Crystal & System & Method & Remark & Result \\
\hline
B migration (inward) at PtSi(011) (Si termination) & cell axes with b < a < c, 1.3 B/nm², from the most stable site within the top 2.37 Å to the most stable site 2.37–4.73 Å below the surface & RPBE on rescaled rev-vdW-DF2 geometries & not checked against measurements; a host atom moved far off its site & overall barrier (without zero-point energy) 1.25 eV \\
hydroxylated monoclinic-phase HfO$_2$(001) at 7.6 bridging OH per nm² & reaction O-Zr(NMe2)3* + H2O → O-Zr(NMe2)2(OH)* + HNMe2 (co-reactant's ligand exchange; following O-H* + Zr(NMe2)4 → O-Zr(NMe2)3* + HNMe2; the grafted Zr is bonded to two O and one OH of the surface), 1.06 nm² supercell & RPBE//r²SCAN+rVV10 & r2SCAN+rVV10 missed its lab check on barriers; a higher saddle may lie on the way; a lower path may exist; the barrier may be largely the molecule's release from another site; the path ends above the lowest product, and the step's own rise may be far lower & overall barrier (largest rise from any state to a later one, desorption included) 0.92 eV \\
diffusion of B toward the bulk at the Ni/Si-terminated NiSi(010) surface & b < a < c convention, B at 1.7 atoms/nm², from its ground-state adsorption site into its ground-state site within 2.15 Å & rev-vdW-DF2 & not checked against measurements & overall barrier (without zero-point energy) 1.23 eV; zero-point correction to the barrier -0.03 eV; rate prefactor (300 °C) 7.7e+12 s⁻¹ \\
B diffusion into the W(110) surface & B areal density 1.8 nm⁻², initial state: most stable surface site, final state: most stable subsurface site no deeper than 2.15 Å & RPBE on rescaled rev-vdW-DF2 geometries & not checked against measurements; a lower route may have been missed & overall barrier (without zero-point energy) 2.57 eV \\
uncovered GaAs (110) crystal face & etch step *AsH2 + *AsH → *As + AsH3(g) (AsH3 forming from AsH2 and a neighbouring AsH; once the site has reacted with 3 HCl), 1.35 nm² surface cell & rev-vdW-DF2//r²SCAN+rVV10 & not checked against measurements; a better way to the gas may need less; the initial surface may have a lower form & overall barrier (largest rise from any state to a later one, desorption included) 1.52 eV \\
inward diffusion of F at the Mo(100) surface & the most weakly bound atom of an adsorbed layer of 10.1 F atoms/nm² (8 per cell), with the others left on the surface, from its most stable site on the surface to that up to 2.15 Å deep & BEEF-vdW on rescaled rev-vdW-DF2 geometries & not checked against measurements; a lower route may have been missed; the saddle leads to a state with another adatom moved & overall barrier (without zero-point energy) 4.24 eV \\
hydroxyl-covered β-Ga$_2$O$_3$(010) surface bearing 5.8 terminal and 5.8 bridging OH groups nm⁻² & reaction O-H* + SnCl4 → O-SnCl3* + HCl (first ligand exchange), 1.37 nm² surface cell & RPBE//r²SCAN+rVV10 & r2SCAN+rVV10 missed its lab check on barriers; the path ends above the lowest product, and the step's own rise may be far lower & overall barrier (largest rise from any state to a later one, desorption included) 1.30 eV \\
amorphous Ta2O5 with 4.7 OH per nm² & reaction O-Hf(C5H5)(NMe2)2* + H2O → O-Hf(C5H5)(NMe2)(OH)* + HNMe2 (co-reactant's ligand exchange; following O-H* + HfCp(NMe2)3 → O-Hf(C5H5)(NMe2)2* + HNMe2; the grafted Hf is bonded to one O of the surface), 1.27 nm² cell & r²SCAN+rVV10 & this method missed its lab check on barriers; a higher saddle may lie on the way; a lower path may exist; one patch of a glass that a learned potential made; other bonds change too; the barrier may be largely the molecule's release from another site; the path ends above the lowest product, and the step's own rise may be far lower; the starting surface has a lower form & overall barrier (largest rise from any state to a later one, desorption included) 1.34 eV \\
outward diffusion of N at the Al/Ru-terminated RuAl(110) surface & 1.3 N atoms/nm², from its most stable site up to 2.15 Å deep to that on the surface & rev-vdW-DF2 & not checked against measurements & overall barrier (without zero-point energy) 0.27 eV; zero-point correction to the barrier -0.02 eV; rate prefactor (300 °C) 7.1e+12 s⁻¹ \\
outward H diffusion at Ti(0001) & hydrogen at 1.9 atoms/nm², resurfacing from the most favorable site at most 2.15 Å deep to the most favorable surface site & BEEF-vdW on rescaled rev-vdW-DF2 geometries & the same calculation in rev-vdW-DF2 missed its lab check; magnetic, but relaxed without spin & overall barrier (without zero-point energy) 0.35 eV \\
OH-terminated a-SiO$_2$, 4.1 OH/nm² & etch step (*O)2Si(OH)2 + HF(g) + H2O(g) → (*O)SiF(OH)2 + *OH + H2O(g) (HF breaking the Si-O back bond, with H2O as the proton's relay), site with one Si atom initially bonded to four O atoms (1.60, 1.63, 1.64, 1.64 Å), 1.45 nm² surface cell & ωB97M-V//r²SCAN+rVV10 with a CCSD(T) cluster correction & r2SCAN+rVV10 missed its lab check on barriers; a better way to the gas may need less; one patch of a glass that a learned potential made; one site of one small amorphous model; the surface is metastable, as it has a lower form & overall barrier (largest rise from any state to a later one, desorption included) 0.92 eV \\
inward Si diffusion at the ε-TaN(10$\bar{1}$1) surface with N termination & areal density 1.2 Si nm⁻², inward hop from the lowest-energy on-surface site to the lowest-energy site between 2.15 and 4.3 Å deep & RPBE on rescaled rev-vdW-DF2 geometries & not checked against measurements; the saddle leads to a state with a displaced host atom & overall barrier (without zero-point energy) 8.11 eV \\